r2SCAN+rVV10 gives a free-standing (001) film of 6 cation layers cut from polar orthorhombic (Pca21) ZrO2 (polar axis c, with 1 NH3 taken up on each face per 27 Å² cell, faces named by its polarization as cut) (remark: not checked against measurements; the film left that phase as it relaxed, and what it became depends on the search; sensitive to the arrangement of H; the k-mesh can miss a band edge) an ionisation energy (polarization's positive face) of 5.48 eV, an ionisation energy (polarization's negative face) of 5.48 eV, an electron affinity (polarization's positive face) of 1.58 eV, an electron affinity (polarization's negative face) of 1.58 eV and a computed band gap (counting any surface states) of 3.9 eV. HSE06 on r2SCAN+rVV10 geometries predicts that a free-standing (100) slab of nonpolar orthorhombic (Pbcn) Hf0.5Zr0.5O2 with 6 cation layers (indexed with a = 4.9 Å, b = 5.7 Å, c = 5.2 Å, alternating Hf/Zr planes, +1.5% in-plane biaxial strain, unpassivated) (remark: not checked against measurements; the k-mesh can miss a band edge) has an ionisation energy (mean of both faces) of 8.43 eV, an electron affinity (mean of both faces) of 2.70 eV and a computed band gap (counting any surface states) of 5.7 eV. one-shot HSE06 on r2SCAN+rVV10 orbitals and geometries gives a free-standing (-101) film of 12 cation layers cut from monoclinic (P21/c) HfO2 (bare) (remark: not checked against measurements; the k-mesh can miss a band edge) an ionisation energy (mean of both faces) of 7.64 eV, an electron affinity (mean of both faces) of 1.93 eV and a computed band gap (counting any surface states) of 5.7 eV.